First-principles data

We ran r2SCAN+rVV10 on atomic Cl adsorbed on Ru(0001), with a quarter layer of O in hcp hollows (2×2) (surface concentration 0.99E14 cm-2) and found that its Q_Bader(adsorbate), net is -0.43 e, its adsorbate-induced work-function shift, Δφ is -0.07 eV and its unsigned net spin moment of the adsorbate by Hirshfeld population analysis is 0.00 Bohr magnetons.